| Compound | Case | Method | Result |
|---|---|---|---|
| ZrTe3 | neutral Zr vacancy in a sheet, 32-atom cell | r2SCAN | height between the outermost atoms 7.203 Å; mean outward shift of the defect site's first shell of neighbours -0.108 Å; largest shift of a host atom 1.708 Å |
| ordered Zr₀.₂₅Ti₀.₇₅Te₂ | neutral Te vacancy (V_Te) (next to 2 Ti and 1 Zr) in a sheet, 36-atom cell | r2SCAN | height between the outermost atoms 3.673 Å; mean outward shift of the defect site's first shell of neighbours 0.414 Å; largest shift of a host atom 0.434 Å |
| ScBiSb2Se6 | neutral Se vacancy (site 6 of 6) in a sheet, 20-atom cell | r2SCAN | height between the outermost atoms 6.691 Å; mean outward shift of the defect site's first shell of neighbours -0.106 Å; largest shift of a host atom 0.394 Å |
| Sn₂HfS₃Se₃ | neutral Sn-on-Se antisite (Sn_Se) (next to 2 Hf and 1 Sn) in a sheet, 27-atom cell | r2SCAN | height between the outermost atoms 3.995 Å; mean outward shift of the defect site's first shell of neighbours 0.100 Å; largest shift of a host atom 0.370 Å |
| Cu₂Sb₂Se₅ | neutral Sb vacancy (V_Sb) in a sheet, 36-atom cell | r2SCAN | height between the outermost atoms 6.456 Å; mean outward shift of the defect site's first shell of neighbours -0.780 Å; largest shift of a host atom 2.717 Å |
| MoTe2 | Al substituting for Mo in a sheet, 11.1% Al | r2SCAN | height between the outermost atoms 3.726 Å; mean distance from the doped site to its 6 nearest neighbours 2.775 Å; change in area per atom 1.891 % |
| ordered W₀.₅Mo₀.₅S₂ | neutral S-on-W antisite (S_W) in a sheet, 24-atom cell | HSE06 | height between the outermost atoms 3.134 Å; mean outward shift of the defect site's first shell of neighbours 0.045 Å; largest shift of a host atom 0.095 Å |
| Bi₂Sb₂S₃Se₃ | neutral Se vacancy (V_Se) (next to 3 Bi and 2 Sb) in a sheet, 30-atom cell | HSE06 | height between the outermost atoms 5.226 Å; mean outward shift of the defect site's first shell of neighbours -0.060 Å; largest shift of a host atom 0.259 Å |